Simulation summary

a-In–Ga–Zn–O with cation ratio In:Ga:Zn = 2:1:2, Zn atom (neighbours O at 1.92, 1.95 and 2.00 Å; H at 1.64 Å; nearest metal Zn at 2.73 Å; 1.64 Å from the defect) at an O vacancy holding one H (charge 0; as H on metal; the missing O was bonded to 1 In and 3 Zn; nearest metals Zn at 1.8 Å, Zn at 2.3 Å, Zn at 2.3 Å, In at 3.1 Å and Zn at 3.6 Å) by HSE06 on r2SCAN geometries (remark: a learned potential made the glass; this form is never the stable one in HSE06) → s-projected atomic spin population (PAW sphere) 0.005 electrons, p component of the local spin magnetization in the PAW sphere 0.006 electrons, d component of the site-projected spin magnetisation (PAW sphere) 0.004 electrons
a-In–Ga–Zn–O with cation ratio In:Ga:Zn = 4:1:1, O atom (neighbours In at 2.08 Å (which has 4 O), In at 2.11 Å (6 O), Zn at 2.11 Å (4 O), In at 2.25 Å (6 O); 2.93 Å from the defect) at an O vacancy with one H 4.0 Å away (charge 0; as H on metal; the missing O was bonded to 3 In and 1 Ga; the metals nearest to the vacant site are In at 1.8 Å, In at 1.9 Å, In at 2.5 Å, In at 3.3 Å and In at 3.4 Å) by r²SCAN (remark: a learned potential made the glass; it may ionize in a larger cell; this form is never the stable one in HSE06) → s-projected atomic spin population (PAW sphere) 0.007 electrons, p component of the local spin magnetization in the PAW sphere 0.079 electrons
amorphous InGaZnO₄ with a low mass density of 5.24 g cm⁻³, Zn atom (neighbours O at 1.96, 2.00, 2.01 and 2.06 Å; nearest metal In at 3.00 Å; 5.05 Å from the defect) at an O vacancy holding one H (charge 0; as H on metal; the missing O was bonded to 2 In and 1 Ga; nearest metals Ga at 1.9 Å, In at 2.3 Å, In at 2.4 Å, In at 2.9 Å and Ga at 3.2 Å) by HSE06 on r2SCAN geometries (remark: a learned potential made the glass; this form is never the stable one in HSE06) → s-projected atomic spin population (PAW sphere) 0.006 electrons, p component of the local spin magnetization in the PAW sphere 0.005 electrons, d component of the site-projected spin magnetisation (PAW sphere) 0.002 electrons
a-In–Ga–Zn–O with cation ratio In:Ga:Zn = 2:1:1, O atom (neighbours In at 2.16 Å (which has 6 O), In at 2.20 Å (4 O), In at 2.30 Å (6 O), In at 2.32 Å (6 O); 3.62 Å from the defect) at an O vacancy holding one H (charge 0; as H on metal; the missing O was bonded to 3 In and 1 Zn; nearest metals In at 2.0 Å, In at 2.1 Å, In at 2.4 Å, Zn at 2.5 Å and Zn at 3.5 Å) by HSE06 on r2SCAN geometries (remark: a learned potential made the glass; it may ionize in a larger cell; this form is never the stable one in HSE06) → s-projected atomic spin population (PAW sphere) 0.008 electrons, p component of the local spin magnetization in the PAW sphere 0.050 electrons
amorphous In-Ga oxide (In:Ga = 1:1), H atom (neighbours Ga at 1.57 Å (which has 3 O); nearest O at 2.61 and 2.74 Å) at an O vacancy holding one H (charge 0; as H on metal; the missing O was bonded to 3 In and 1 Ga; nearest metals Ga at 2.1 Å, In at 2.5 Å, In at 2.7 Å, In at 3.2 Å and In at 3.2 Å) by r²SCAN (remark: a learned potential made the glass; this form is never the stable one in HSE06) → s-projected atomic spin population (PAW sphere) 0.007 electrons
amorphous-phase Ga₂O₃, Ga atom (neighbours O at 1.82, 1.85 and 1.93 Å; nearest metal Ga at 2.61 Å; 3.27 Å from the defect) with the most spin in its sphere at an O vacancy holding one H (charge 0; as H on metal; the missing O was bonded to 3 Ga; nearest metals Ga at 1.5 Å, Ga at 2.0 Å, Ga at 3.0 Å, Ga at 3.2 Å and Ga at 3.3 Å) by r²SCAN (remark: a learned potential made the glass; this form is never the stable one in HSE06) → s-projected atomic spin population (PAW sphere) 0.102 electrons, p component of the local spin magnetization in the PAW sphere 0.096 electrons, d component of the site-projected spin magnetisation (PAW sphere) 0.015 electrons
amorphous Ga-Zn oxide (Ga:Zn = 5:1), Ga atom (neighbours O at 1.82, 1.87, 1.94 and 1.97 Å; nearest metal Ga at 2.84 Å; 1.64 Å from the defect) at an O vacancy with one H 2.3 Å away (charge 0; as H on metal; the missing O was bonded to 3 Ga; the metals nearest to the vacant site are Ga at 1.6 Å, Ga at 1.7 Å, Ga at 1.9 Å, Zn at 3.2 Å and Ga at 3.3 Å) by r²SCAN (remark: a learned potential made the glass; this form is never the stable one in HSE06) → s-projected atomic spin population (PAW sphere) 0.035 electrons, p component of the local spin magnetization in the PAW sphere 0.035 electrons, d component of the site-projected spin magnetisation (PAW sphere) 0.013 electrons
amorphous gallium-zinc oxide (2:1 Ga:Zn), O atom (neighbours Ga at 1.87 Å (which has 4 O), Zn at 2.02 Å (3 O), Zn at 2.10 Å (4 O), Ga at 2.31 Å (4 O); 2.75 Å from the defect) at an O vacancy holding one H (charge 0; as H on metal; the missing O was bonded to 2 Ga and 1 Zn; nearest metals Zn at 1.7 Å, Ga at 1.8 Å, Ga at 2.2 Å, Zn at 3.8 Å and Zn at 3.8 Å) by HSE06 on r2SCAN geometries (remark: a learned potential made the glass; the structure isn't a minimum in HSE06; it may ionize in a larger cell; this form is never the stable one in HSE06) → s-projected atomic spin population (PAW sphere) 0.013 electrons, p component of the local spin magnetization in the PAW sphere 0.041 electrons
amorphous In-Ga-Zn oxide (In:Ga:Zn = 1:1:4), Zn atom (neighbours O at 1.93, 1.93 and 2.08 Å; nearest metal Zn at 2.64 Å; 1.68 Å from the defect) with the most spin in its sphere at an O vacancy with one H 2.3 Å away (charge 0; as H on metal; the missing O was bonded to 1 In and 3 Zn; the metals nearest to the vacant site are Zn at 1.7 Å, Zn at 1.8 Å, Zn at 1.8 Å, In at 2.3 Å and Ga at 3.6 Å) by LAK on r2SCAN geometries (remark: a learned potential made the glass; it may ionize in a larger cell; this form is never the stable one in HSE06) → s-projected atomic spin population (PAW sphere) 0.049 electrons, p component of the local spin magnetization in the PAW sphere 0.065 electrons, d component of the site-projected spin magnetisation (PAW sphere) 0.011 electrons
amorphous indium-gallium oxide (3:1 In:Ga), In atom (neighbours O at 2.07, 2.10, 2.13, 2.22 and 2.23 Å; nearest metal Ga at 2.89 Å; 2.35 Å from the defect) at an O vacancy (charge +1; the missing O was bonded to 2 In and 1 Ga; nearest metals Ga at 1.7 Å, In at 2.3 Å, In at 2.4 Å, In at 3.1 Å and Ga at 3.5 Å) by r²SCAN (remark: a learned potential made the glass; this form is never the stable one in HSE06) → s-projected atomic spin population (PAW sphere) 0.004 electrons, p component of the local spin magnetization in the PAW sphere 0.007 electrons, d component of the site-projected spin magnetisation (PAW sphere) 0.006 electrons
amorphous Ga-Zn oxide (Ga:Zn = 1:2), Ga atom (neighbours O at 1.82, 1.83 and 1.84 Å; H at 1.70 Å; nearest metal Zn at 3.03 Å; 1.7 Å from the defect) at an O vacancy holding one H (charge 0; as H on metal; the missing O was bonded to 2 Ga and 1 Zn; nearest metals Zn at 1.6 Å, Ga at 1.9 Å, Ga at 2.1 Å, Zn at 3.1 Å and Zn at 3.5 Å) by r²SCAN (remark: a learned potential made the glass; this form is never the stable one in HSE06) → s-projected atomic spin population (PAW sphere) 0.006 electrons, p component of the local spin magnetization in the PAW sphere 0.010 electrons, d component of the site-projected spin magnetisation (PAW sphere) 0.004 electrons
amorphous In-Ga oxide (In:Ga = 1:5), H atom (neighbours In at 1.80 Å (which has 4 O), In at 2.33 Å (5 O); nearest O at 2.49 and 2.53 Å) at an O vacancy holding one H (charge 0; as H on metal; the missing O was bonded to 1 In and 2 Ga; nearest metals Ga at 1.7 Å, In at 1.9 Å, Ga at 2.3 Å, Ga at 3.3 Å and In at 3.4 Å) by r²SCAN (remark: a learned potential made the glass; this form is never the stable one in HSE06) → s-projected atomic spin population (PAW sphere) 0.072 electrons
a-In–Ga–Zn–O with cation ratio In:Ga:Zn = 1:2:1, O atom (neighbours Ga at 1.84 Å (which has 3 O), Ga at 1.88 Å (5 O), Zn at 2.01 Å (4 O), Zn at 2.49 Å (5 O); 4.88 Å from the defect) at an O vacancy holding one H (charge 0; as H on metal; the missing O was bonded to 1 In and 2 Ga; nearest metals Ga at 1.8 Å, Ga at 2.3 Å, Ga at 3.1 Å, In at 3.4 Å and Ga at 3.5 Å) by LAK on r2SCAN geometries (remark: a learned potential made the glass; this form is never the stable one in HSE06) → s-projected atomic spin population (PAW sphere) 0.009 electrons, p component of the local spin magnetization in the PAW sphere 0.077 electrons
a-In–Ga–Zn–O with cation ratio In:Ga:Zn = 4:2:3, In atom (neighbours O at 2.07, 2.12, 2.19, 2.26 and 2.37 Å; H at 2.06 Å; nearest metal Ga at 3.16 Å; 2.06 Å from the defect) at an O vacancy with one H 2.8 Å away (charge 0; as H on metal; the missing O was bonded to 2 In and 1 Ga; the metals nearest to the vacant site are Ga at 1.8 Å, Ga at 2.3 Å, In at 2.4 Å, Zn at 2.5 Å and In at 2.9 Å) by HSE06 on r2SCAN geometries (remark: a learned potential made the glass; it may ionize in a larger cell; this form is never the stable one in HSE06) → s-projected atomic spin population (PAW sphere) 0.005 electrons, p component of the local spin magnetization in the PAW sphere 0.007 electrons, d component of the site-projected spin magnetisation (PAW sphere) 0.005 electrons
a-In–Ga–Zn–O with cation ratio In:Ga:Zn = 5:1:6, O atom (neighbours Zn at 1.97 Å (which has 5 O), Zn at 1.99 Å (5 O), Zn at 2.01 Å (5 O), In at 2.17 Å (5 O); 2.9 Å from the defect) at an O vacancy holding one H (charge 0; as H on metal; the missing O was bonded to 1 In, 1 Ga and 2 Zn; nearest metals Ga at 1.6 Å, In at 2.0 Å, Zn at 2.6 Å, Zn at 2.7 Å and Zn at 2.7 Å) by LAK on r2SCAN geometries (remark: a learned potential made the glass; it may ionize in a larger cell; this form is never the stable one in HSE06) → s-projected atomic spin population (PAW sphere) 0.005 electrons, p component of the local spin magnetization in the PAW sphere 0.057 electrons
amorphous In-Ga-Zn oxide (In:Ga:Zn = 3:1:1), In atom (neighbours O at 2.09, 2.09, 2.12, 2.25, 2.37 and 2.63 Å; nearest metal Zn at 3.10 Å; 4.82 Å from the defect) at an O vacancy with one H 2.2 Å away (charge 0; as H on metal; the missing O was bonded to 2 In and 1 Ga; the metals nearest to the vacant site are In at 1.7 Å, Ga at 1.9 Å, In at 2.9 Å, Zn at 3.2 Å and In at 3.4 Å) by r²SCAN (remark: a learned potential made the glass; it may ionize in a larger cell; this form is never the stable one in HSE06) → s-projected atomic spin population (PAW sphere) 0.006 electrons, p component of the local spin magnetization in the PAW sphere 0.002 electrons, d component of the site-projected spin magnetisation (PAW sphere) 0.000 electrons
amorphous indium-gallium oxide (1:2 In:Ga), In atom (neighbours O at 2.10, 2.11, 2.12, 2.13, 2.21 and 2.40 Å; nearest metal Ga at 3.13 Å; 4.81 Å from the defect) at an O vacancy (charge +1; the missing O was bonded to 1 In and 2 Ga; nearest metals Ga at 1.6 Å, In at 1.8 Å, Ga at 2.6 Å, Ga at 3.3 Å and In at 3.4 Å) by r²SCAN (remark: a learned potential made the glass; this form is never the stable one in HSE06) → s-projected atomic spin population (PAW sphere) 0.002 electrons, p component of the local spin magnetization in the PAW sphere 0.002 electrons, d component of the site-projected spin magnetisation (PAW sphere) 0.001 electrons
amorphous indium-gallium oxide (2:1 In:Ga), O atom (neighbours Ga at 1.82 Å (which has 5 O), In at 2.08 Å (5 O), In at 2.27 Å (5 O); 3.35 Å from the defect) at an O vacancy with one H 2.7 Å away (charge 0; as H on metal; the missing O was bonded to 2 In and 2 Ga; the metals nearest to the vacant site are In at 1.9 Å, Ga at 2.1 Å, In at 2.2 Å, Ga at 2.5 Å and Ga at 3.6 Å) by r²SCAN (remark: a learned potential made the glass; this form is never the stable one in HSE06) → s-projected atomic spin population (PAW sphere) 0.004 electrons, p component of the local spin magnetization in the PAW sphere 0.036 electrons
amorphous In-Ga-Zn oxide (In:Ga:Zn = 2:1:3), H atom (neighbours Zn at 1.65 Å (which has 3 O), Ga at 1.77 Å (4 O); nearest O at 2.52 and 2.54 Å) at an O vacancy with one H 3.5 Å away (charge 0; as H on metal; the missing O was bonded to 1 Ga and 3 Zn; the metals nearest to the vacant site are Zn at 1.6 Å, Zn at 2.0 Å, Zn at 2.0 Å, Zn at 2.2 Å and Zn at 3.2 Å) by LAK on r2SCAN geometries (remark: a learned potential made the glass; this form is never the stable one in HSE06) → s-projected atomic spin population (PAW sphere) 0.000 electrons
amorphous Ga-Zn oxide (Ga:Zn = 1:5), O atom (neighbours Ga at 1.81 Å (which has 4 O), Zn at 1.93 Å (3 O), Zn at 1.96 Å (4 O); 2.93 Å from the defect) at an O vacancy (charge +1; the missing O was bonded to 1 Ga and 3 Zn; nearest metals Ga at 1.7 Å, Zn at 2.0 Å, Zn at 2.6 Å, Zn at 2.8 Å and Ga at 3.2 Å) by r²SCAN (remark: a learned potential made the glass; this form is never the stable one in HSE06) → s-projected atomic spin population (PAW sphere) 0.003 electrons, p component of the local spin magnetization in the PAW sphere 0.040 electrons
amorphous gallium-zinc oxide (1:1 Ga:Zn), Ga atom (neighbours O at 1.78, 1.84 and 1.90 Å; nearest metal Zn at 2.68 Å; 1.56 Å from the defect) with the most spin in its sphere at an O vacancy (charge +1; the missing O was bonded to 2 Ga and 1 Zn; nearest metals Ga at 1.6 Å, Ga at 2.0 Å, Zn at 2.4 Å, Zn at 3.1 Å and Zn at 3.2 Å) by HSE06 on r2SCAN geometries (remark: a learned potential made the glass; this form is never the stable one in HSE06) → s-projected atomic spin population (PAW sphere) 0.095 electrons, p component of the local spin magnetization in the PAW sphere 0.122 electrons, d component of the site-projected spin magnetisation (PAW sphere) 0.012 electrons
a-In–Ga–Zn–O with cation ratio In:Ga:Zn = 1:3:6, O atom (neighbours Ga at 1.89 Å (which has 3 O), Zn at 1.96 Å (4 O), Zn at 2.10 Å (4 O), In at 2.20 Å (5 O); H at 2.17 Å; 1.71 Å from the defect) at an O vacancy holding one H (charge 0; as H on metal; the missing O was bonded to 1 In, 2 Ga and 1 Zn; nearest metals Zn at 1.7 Å, Ga at 1.9 Å, Ga at 2.3 Å, In at 2.7 Å and Ga at 3.2 Å) by LAK on r2SCAN geometries (remark: a learned potential made the glass; it may ionize in a larger cell; this form is never the stable one in HSE06) → s-projected atomic spin population (PAW sphere) 0.009 electrons, p component of the local spin magnetization in the PAW sphere 0.067 electrons
amorphous In-Zn oxide (In:Zn = 2:1), In atom (neighbours O at 2.09, 2.14, 2.21 and 2.23 Å; H at 2.14 Å; nearest metal In at 3.17 Å; 1.76 Å from the defect) at an O vacancy with one H 3.1 Å away (charge 0; as H on metal; the missing O was bonded to 3 In and 1 Zn; the metals nearest to the vacant site are In at 1.8 Å, In at 2.2 Å, In at 2.2 Å, In at 3.4 Å and In at 3.5 Å) by r²SCAN (remark: a learned potential made the glass; the structure isn't a minimum in HSE06; this form is never the stable one in HSE06) → s-projected atomic spin population (PAW sphere) 0.041 electrons, p component of the local spin magnetization in the PAW sphere 0.041 electrons, d component of the site-projected spin magnetisation (PAW sphere) 0.012 electrons
amorphous indium-zinc oxide (1:5 In:Zn), Zn atom (neighbours O at 1.97, 2.00 and 2.02 Å; nearest metal Zn at 2.72 Å; 1.91 Å from the defect) with the most spin in its sphere at an O vacancy with one H 2.1 Å away (charge 0; as H on metal; the missing O was bonded to 4 Zn; the metals nearest to the vacant site are Zn at 1.9 Å, Zn at 2.0 Å, Zn at 2.1 Å, Zn at 2.4 Å and Zn at 2.7 Å) by r²SCAN (remark: a learned potential made the glass; it may ionize in a larger cell; this form is never the stable one in HSE06) → s-projected atomic spin population (PAW sphere) 0.065 electrons, p component of the local spin magnetization in the PAW sphere 0.047 electrons, d component of the site-projected spin magnetisation (PAW sphere) -0.001 electrons